Task: estimate the r2SCAN+rVV10 result for tetragonal Zr₂Si(001)/cubic Cu(111), fit 2.
Answer: ideal work of separation 3.47 J m⁻², shortest interatomic distance across the interface 2.57 Å and interfacial contact potential -0.705 eV

Q: What does DFT (r2SCAN) give for cubic perovskite PaBaO₃ (remark: the crystal is unstable)?
A: The energy released on reaction with solid magnesium is 0.18 eV per Mg atom.

Q: What does r2SCAN+rVV10 give for cubic Ag(111)/monoclinic Cu₂GeS₃(010) (remark: this method failed a lab check: work of separation)?
A: The ideal work of separation is 1.22 J m⁻².

Q: What does HSE06 + SOC give for In0.0625Al0.9375As/ZnSe on GaAs(110) (remark: this method failed a lab check: barrier for electrons)?
A: The conduction band discontinuity ΔE_c (positive if higher in the second layer) is -0.174 eV.

Task: estimate the r2SCAN+rVV10 result for Bi(0001) on rutile-structured SnO₂(110) (remark: this method failed a lab check: a work of adhesion's change between two substrates).
Answer: ideal work of separation 0.690 J m⁻², min(W_sep, 2γ_metal) 0.622 J m⁻² and angle of contact 0 °

Task: estimate the r2SCAN+rVV10 result for cubic Pt(100)/tetragonal WO₃(001) (remark: this method failed a lab check: work of separation).
Answer: ideal work of separation 0.709 J m⁻²

Q: What does r2SCAN+rVV10 give for cubic ScS(100)/trigonal ZrSe₂(0001) (remark: this method failed a lab check: work of separation)?
A: The ideal work of separation is 0.782 J m⁻².

Task: estimate the DFT (r2SCAN) result for a (1 1 0)-oriented CuZrSiAs surface in P4/nmm.
Answer: surface energy σ 1.54 J m⁻²

Task: estimate the r2SCAN+rVV10 with HSE06 band edges result for cubic Al(100) on top of cubic BaSnO₃(100) (remark: this method failed a lab check: a barrier's change between two metals on one substrate).
Answer: φ_Bn -1.46 eV and φ_Bp 4.04 eV

Task: estimate the r2SCAN+rVV10 result for cubic Pd(111)/hexagonal Ti₂AlN(0001), fit 2.
Answer: ideal work of separation 5.67 J m⁻², shortest interatomic distance across the interface 2.40 Å and interfacial contact potential 0.543 eV

Task: estimate the r2SCAN+rVV10 result for rhombohedral Ni₃S₂(101̄1)/orthorhombic FeSe₂(101).
Answer: shortest interatomic distance across the interface 2.24 Å and dipole-induced potential shift at the interface 0.118 eV

Task: estimate the r2SCAN+rVV10 with HSE06 band edges result for 1L-α-In₂Se₃ (tetrahedral In down) on an Ir(111) electrode (remark: this method failed a lab check: a barrier's change between two contacts, against spectra).
Answer: φ_Bn 0.624 eV and φ_Bp 0.913 eV

Task: estimate the r2SCAN+rVV10 with HSE06 band edges result for tetragonal Ba₂PbO₄(001) with a tetragonal TaBO₄(110) overlayer.
Answer: valence band discontinuity ΔE_v (positive if higher in the film) -1.70 eV and conduction band discontinuity ΔE_c (positive if higher in the film) 1.18 eV

Task: estimate the r2SCAN+rVV10 with HSE06 band edges result for orthorhombic AlInN₂(100) [wurtzite (11-20)] with a cubic RbGeI₃(110) overlayer.
Answer: valence band discontinuity ΔE_v (positive if higher in the film) 3.31 eV and conduction band discontinuity ΔE_c (positive if higher in the film) 1.15 eV

Q: What does DFT (r2SCAN) give for GaTa₄C₃ in P6₃/mmc (wavelength: 633, thickness: 10)?
A: The b* component in CIE L*a*b* color space is 2, the chroma in the L*a*b* color space is 4, the solar absorption efficiency of a flat surface is 44 %, the luminous transmittance in daylight (10 nm film) is 13 %, the width of the hyperbolic energy window is 0.00 eV and the reflectance difference between polarizations at 633 nm is 7 points.

Q: What does r2SCAN+rVV10 with HSE06 band edges give for monolayer GaS stacked on monolayer MoTe₂?
A: The conduction band discontinuity ΔE_c (positive if higher in the top layer) is 0.180 eV.